Simulation summary

formula, case, theory, remark, result
a-InGaZnO (In:Ga:Zn = 5:1:6) with one O atom replaced by Cl, "in place of an O atom that was bonded to four Zn atoms at 1.91, 1.93, 1.94 and 1.98 Å", r²SCAN, a learned potential made the glass; not checked against measurements; one site in one model, "O vacancy filling energy relative to ½Cl2 (q = 0 empty, q = +1 filled, E_F at the CBM, negative if exothermic) -2.05 eV; O vacancy filling energy relative to ½Cl2 (q = +2 empty, q = +1 filled, E_F at the CBM, negative if exothermic) -1.75 eV"
F_O in amorphous In-Zn oxide (In:Zn = 2:1), at the oxygen site bound to zinc at 2.07 and 2.10 Å and to indium at 2.17 and 2.32 Å prior to defect formation, HSE, a learned potential made the glass; not checked against measurements; one site in one model, "O vacancy filling energy relative to ½F2 (q = +2 empty, q = +1 filled, E_F at the CBM, negative if exothermic) -3.91 eV"
N_O in low-density a-InGaZnO4 (4.75 g/cm³), O site originally coordinated by Ga (1.82 Å) and two In (2.15 and 2.16 Å), HSE06 (relaxed in HSE06), "a learned potential made the glass; not checked against measurements, and a related check on crystals missed; one site in one model", "O vacancy filling energy relative to ½N2 (q = 0 empty, q = -1 filled, E_F at the CBM, negative if exothermic) 0.07 eV; O vacancy filling energy relative to ½N2 (q = +2 empty, q = -1 filled, E_F at the CBM, negative if exothermic) -0.51 eV"
F_O in amorphous Ga-Zn oxide (Ga:Zn = 5:1), "site: O, original bonds: O–Ga 1.87 Å, O–Ga 1.93 Å, O–Ga 1.95 Å", HSE06 (relaxed in HSE06), a learned potential made the glass; not checked against measurements; one site in one model; includes a lasting rearrangement of the glass, "O vacancy filling energy relative to ½F2 (q = 0 empty, q = +1 filled, E_F at the CBM, negative if exothermic) -4.19 eV; O vacancy filling energy relative to ½F2 (q = +2 empty, q = +1 filled, E_F at the CBM, negative if exothermic) -5.01 eV"
a-InGaZnO (In:Ga:Zn = 2:1:1) with one O atom replaced by N, "threefold O site in the pristine host, with Ga at 1.79 Å, Zn at 1.93 Å and In at 2.08 Å", HSE06 (relaxed in HSE06), "a learned potential made the glass; not checked against measurements, and a related check on crystals missed; one site in one model", "O vacancy filling energy relative to ½N2 (q = 0 empty, q = -1 filled, E_F at the CBM, negative if exothermic) 0.98 eV; O vacancy filling energy relative to ½N2 (q = +2 empty, q = -1 filled, E_F at the CBM, negative if exothermic) 0.64 eV"
a-InGaZnO (In:Ga:Zn = 1:1:2) with one O atom replaced by F, "on the O site with neighbors Zn (1.94 Å), Zn (2.00 Å), In (2.12 Å) and Ga (2.14 Å) in the pristine host", DD-PBE0, a learned potential made the glass; not checked against measurements; one site in one model; includes a lasting rearrangement of the glass, "O vacancy filling energy relative to ½F2 (q = 0 empty, q = +1 filled, E_F at the CBM, negative if exothermic) -3.58 eV; O vacancy filling energy relative to ½F2 (q = +2 empty, q = +1 filled, E_F at the CBM, negative if exothermic) -5.57 eV"
N on O's site in amorphous Ga-Zn oxide (Ga:Zn = 1:2), "at an O site originally bonded to Ga at 1.87 Å, Zn at 1.99 Å, Zn at 2.20 Å, Zn at 2.21 Å", HSE06 (relaxed in HSE06), "a learned potential made the glass; not checked against measurements, and a related check on crystals missed; one site in one model", "O vacancy filling energy relative to ½N2 (q = 0 empty, q = -1 filled, E_F at the CBM, negative if exothermic) -0.27 eV; O vacancy filling energy relative to ½N2 (q = +2 empty, q = -1 filled, E_F at the CBM, negative if exothermic) -1.60 eV"
N_O in amorphous In-Zn oxide (In:Zn = 1:2), "in place of an O atom that was bonded to four Zn atoms at 1.88, 1.92, 1.94 and 2.12 Å", HISS, "a learned potential made the glass; not checked against measurements, and a related check on crystals missed; one site in one model", "O vacancy filling energy relative to ½N2 (q = 0 empty, q = -1 filled, E_F at the CBM, negative if exothermic) 0.37 eV; O vacancy filling energy relative to ½N2 (q = +2 empty, q = -1 filled, E_F at the CBM, negative if exothermic) 0.65 eV"
Cl on O's site in amorphous In-Ga-Zn oxide (In:Ga:Zn = 1:4:1), "at an O site originally bonded to Zn at 1.96 Å, Zn at 1.98 Å, Ga at 2.02 Å, In at 2.17 Å", HSE06 (relaxed in HSE06), a learned potential made the glass; not checked against measurements; one site in one model, "O vacancy filling energy relative to ½Cl2 (q = 0 empty, q = +1 filled, E_F at the CBM, negative if exothermic) -1.32 eV; O vacancy filling energy relative to ½Cl2 (q = +2 empty, q = +1 filled, E_F at the CBM, negative if exothermic) -1.73 eV"
a-InGaZnO (In:Ga:Zn = 1:3:2) with one O atom replaced by N, "at the oxygen position bound to gallium at 1.86, 1.87 and 2.19 Å and to indium at 2.30 Å before defect formation", DD-PBE0, "a learned potential made the glass; not checked against measurements, and a related check on crystals missed; one site in one model", "O vacancy filling energy relative to ½N2 (q = 0 empty, q = -1 filled, E_F at the CBM, negative if exothermic) -0.52 eV; O vacancy filling energy relative to ½N2 (q = +2 empty, q = -1 filled, E_F at the CBM, negative if exothermic) -2.08 eV"
fluorine incorporated in place of oxygen in the amorphous Ga2O3 network, "site: O, original bonds: O–Ga 1.86 Å, O–Ga 1.86 Å, O–Ga 1.91 Å", r²SCAN, a learned potential made the glass; not checked against measurements; one site in one model, "O vacancy filling energy relative to ½F2 (q = 0 empty, q = +1 filled, E_F at the CBM, negative if exothermic) -4.01 eV; O vacancy filling energy relative to ½F2 (q = +2 empty, q = +1 filled, E_F at the CBM, negative if exothermic) -6.28 eV"
a-InGaZnO (In:Ga:Zn = 2:1:2) with one O atom replaced by F, at the oxygen site bound to zinc at 2.03 and 2.08 Å and to indium at 2.11 and 2.25 Å prior to defect formation, r²SCAN, a learned potential made the glass; not checked against measurements; one site in one model; includes a lasting rearrangement of the glass, "O vacancy filling energy relative to ½F2 (q = 0 empty, q = +1 filled, E_F at the CBM, negative if exothermic) -4.86 eV; O vacancy filling energy relative to ½F2 (q = +2 empty, q = +1 filled, E_F at the CBM, negative if exothermic) -3.99 eV"
a-InGaZnO (In:Ga:Zn = 3:1:1) with one O atom replaced by F, "in place of an O atom that was bonded to four In atoms at 2.10, 2.18, 2.23 and 2.40 Å", DD-PBE0, a learned potential made the glass; not checked against measurements; one site in one model, "O vacancy filling energy relative to ½F2 (q = 0 empty, q = +1 filled, E_F at the CBM, negative if exothermic) -4.30 eV; O vacancy filling energy relative to ½F2 (q = +2 empty, q = +1 filled, E_F at the CBM, negative if exothermic) -4.51 eV"
N_O in amorphous In-Ga oxide (In:Ga = 3:1), at the oxygen site bound to gallium at 1.89 and 1.98 Å and to indium at 2.15 and 2.45 Å prior to defect formation, HSE, "a learned potential made the glass; not checked against measurements, and a related check on crystals missed; one site in one model", "O vacancy filling energy relative to ½N2 (q = 0 empty, q = -1 filled, E_F at the CBM, negative if exothermic) 0.09 eV; O vacancy filling energy relative to ½N2 (q = +2 empty, q = -1 filled, E_F at the CBM, negative if exothermic) 1.74 eV"
Cl_O in amorphous In-Ga oxide (In:Ga = 1:5), "on a host O site, original nearest neighbours Ga (1.87 Å), Ga (1.89 Å) and In (2.13 Å)", HISS, a learned potential made the glass; not checked against measurements; one site in one model; includes a lasting rearrangement of the glass, "O vacancy filling energy relative to ½Cl2 (q = 0 empty, q = +1 filled, E_F at the CBM, negative if exothermic) -1.62 eV"
a-InGaZnO (In:Ga:Zn = 3:2:1) with one O atom replaced by F, "on a host O site, original nearest neighbours Ga (1.86 Å), Ga (1.95 Å) and In (2.15 Å)", HISS, a learned potential made the glass; not checked against measurements; one site in one model; includes a lasting rearrangement of the glass, "O vacancy filling energy relative to ½F2 (q = 0 empty, q = +1 filled, E_F at the CBM, negative if exothermic) -5.41 eV; O vacancy filling energy relative to ½F2 (q = +2 empty, q = +1 filled, E_F at the CBM, negative if exothermic) -5.13 eV"